orthorhombic BaPb in Cmcm / HSE06+SOC / undoped conductivity over relaxation time (300 K): 85 ×10¹⁸ per Ω m s / undoped conductivity over relaxation time (600 K): 86 ×10¹⁸ per Ω m s / undoped conductivity over relaxation time (900 K): 87 ×10¹⁸ per Ω m s
hexagonal Ca(BF4)3 in P63/m / r2SCAN meta-GGA / mean on site force constant (Ca): 81 N/m / mean on site force constant (B): 427 N/m / mean on site force constant (F): 203 N/m